First-principles data

According to optB88-vdW//r2SCAN+rVV10, HfCl4 adsorbed on a full inhibitor layer of pentanenitrile (bound by BuCN → C5H8N* + ½ H2; 2.5 per nm²), less one molecule per cell, on bare Ru(0001) (1.57 nm² cell) (remark: not checked against measurements) has a molecular adsorption energy (negative if bound) of -3.14 eV.

According to r2SCAN on r2SCAN+rVV10 geometries, one He atom in a-SiO2 (normal density, bond-switching model) (remark: not checked against measurements; the glass is a bond-switching model) has a solution energy at the lowest site (from the free gas, negative if bound, median over 5 cells) of -0.01 eV.

At the PBEsol ΔSCF on r2SCAN+rVV10 geometries level, a C atom (bonded to H and 2 C; one of 2 alike) of intact adsorbed CoCp(CO)2 on bare TiN(100) (coverage 0.86 per nm²) (remark: not checked against measurements; partly dissociated, with a bond stretched by over 18%) shows a core-level C 1s binding-energy shift (relative to C bonded to H, 2 C and Co in gaseous CoCp(CO)2, after adding the adsorbate-free surface's work function) of -4.11 eV.

At the r²SCAN level, an O atom (bonded to 2 In and 1 Ga; to 1 In, 1 Ga and 1 Zn without the defect; 3.72 Å from the defect) at an O vacancy (charge 0; the missing O was bonded to 2 In and 1 Zn; nearest metals In at 1.8 Å, In at 1.9 Å, Zn at 2.0 Å, Ga at 3.0 Å and Zn at 3.4 Å) in InGaZnO4 (amorphous, quench rate = 3 K/ps) (remark: not checked against measurements; a learned potential made the glass; with the core hole its sign may differ) shows an initial-state O 1s binding-energy shift (relative to its element's mean in the defect-free film) of -0.31 eV and an initial-state O 1s binding-energy shift (relative to the same atom without the defect) of -0.21 eV.

At the ωB97M-V/SMD//B3LYP-D4 with 12 explicit outer waters and a learned potential's vibrations level, the aqueous conversion of [Bi(NH3)(OH)(H2O)4]²⁺ (octahedral, singlet) to [Bi(NH3)(OH)(H2O)5]²⁺ (pentagonal bipyramidal, singlet) (balanced by liquid water) (remark: not checked against measurements; unsure by about 10 kJ/mol) shows a standard Gibbs energy change at 25 °C of 24.0 kJ/mol.

At the HSE06 level, Ta_i diffusion in baddeleyite-type HfO2 (path: the lowest for long-range travel along one line, charge +2) (remark: a rival form or path lies close; the supercell may bias an open shell's anisotropy; not checked against measurements) shows a lowest principal value of the saddle's elastic dipole less the ground state's orientation average (positive if it expands the crystal) of -10.3 eV, a middle principal value of the saddle's elastic dipole less the ground state's orientation average (positive if it expands the crystal) of 5.6 eV and a highest principal value of the saddle's elastic dipole less the ground state's orientation average (positive if it expands the crystal) of 19.2 eV.

According to r²SCAN, an ordered substitutional alloy with B occupying 1/8 of the Si sites in Si in Fd-3m, #227 (cell formula Si7B, SG P-43m, charge 0, shear plane (111), shear direction [11-2], other σij = 0) has a distance between the Si-Si neighbours that the load stretches most (at 0% shear strain) of 2.345 Å, a distance between the Si-Si neighbours that the load stretches most (at 1.4% shear strain) of 2.349 Å, a distance between the Si-Si neighbours that the load stretches most (at 3.5% shear strain) of 2.355 Å, a distance between the Si-Si neighbours that the load stretches most (at 7% shear strain) of 2.365 Å, a distance between the Si-Si neighbours that the load stretches most (at 10.5% shear strain) of 2.375 Å and a distance between the Si-Si neighbours that the load stretches most (at 14% shear strain) of 2.389 Å.

At the BEEF-vdW on rescaled rev-vdW-DF2 geometries level, a single Ti impurity on a lattice site in the uppermost plane of the stepped (211) surface of Ir (remark: the same calculation in rev-vdW-DF2 missed its lab check on pure metals) shows a substitution energy (Ti taken from solid Ti, Ir returned to solid Ir) of -2.32 eV and a segregation energy (from the like site 4.6 Å deep, negative if this site is favored) of 0.11 eV.

According to r2SCAN-D4//ωB97X-D3(BJ), the gas-phase dissociative ionization e⁻ + Me-amd → CH3NC(CH3)NCH2⁺ + H + 2 e⁻ (parent molecule: the neutral radical of the N,N'-dimethylacetamidinato ligand) (remark: not checked against measurements) has a thermochemical threshold energy at 0 K of 9.94 eV.

At the PBEsol on HSE06 geometries level, a vacancy of O next to a vacancy of O in α-Al2O3 in R-3c (charge +1, spin 1/2, about Ci symmetry, nucleus: Al with 5 O at 1.84 to 1.95 Å, with the most spin, mean of 2 alike) shows a quadrupole coupling eQVzz/h of ²⁷Al of 6.63 MHz and a net spin on the atom (in its Voronoi cell) of 0.154 electrons.

At the PBEsol on HSE06 geometries level, Sb on N's site in β-Si3N4 in P63/m (charge +1, spin 1/2, on the N site with 3 Si at a mean 1.74 Å, about Cs symmetry, nucleus: Si with 4 N at 1.68 to 1.96 Å, 2.61 Å from the atom with the most spin) (remark: this charge is never the stable one) shows a net spin on the atom (in its Voronoi cell) of 0.131 electrons.

At the r2SCAN+rVV10//rev-vdW-DF2 level, CH3CHC(O)CCHC/Mo(110) (remark: the same calculation in rev-vdW-DF2 missed its lab check) shows a formation energy (against CH4(g), H2O(g) and H2(g)) of 4.97 eV.